a shorted capacitor of wurtzite Al0.67Sc0.33N (0001) between Pt(111) electrodes, 8 cation planes thick, ordered alloy with zigzag chains of the rarer cation, fcc Pt strained to fit the film, abrupt single-domain model, polarized from bottom to top, with one N vacancy in the layer of cation plane 5 from the bottom, one per 55 Å², neutral cell
functional: LDA on r2SCAN+rVV10 geometries
remark: not checked against measurements
formation energy of a vacancy with respect to N2 at 0 K, without correction: 3.98 eV

a shorted capacitor of wurtzite Al0.67Sc0.33N (0001) between Ta-ended TaN(111) electrodes, 8 cation planes thick, ordered alloy with zigzag chains of the rarer cation, rock-salt TaN strained to fit the film, abrupt single-domain model, polarized from bottom to top, with one N vacancy in the outermost layer at the bottom interface, one per 55 Å², neutral cell
functional: RPBE on r2SCAN+rVV10 geometries
remark: not checked against measurements; the electrode is strained by up to 5.4%; an electrode reconstructed
formation energy of a vacancy with respect to N2 at 0 K, without correction: 2.45 eV

shorted Hf0.5Zr0.5O2-based FeCAP (Pca21 phase, (111) orientation) with Ir(111) electrodes, 6 cation planes thick, ordered alloy, fcc Ir strained to fit the film, abrupt single-domain model, polarization counted from cubic fluorite, polarized from bottom to top, with one O vacancy just above cation plane 4 from the bottom (by its place in the cubic fluorite), on a site that is threefold in the bulk, one per 45 Å², neutral cell
functional: PBEsol on r2SCAN+rVV10 geometries
remark: not checked against measurements; includes a local reversal of the film's polarization; the defect may be spread over several sites; includes a change in the film far from the defect; includes a slide or shear of the stack
formation energy of a vacancy with respect to O2 at 0 K, without correction: 3.74 eV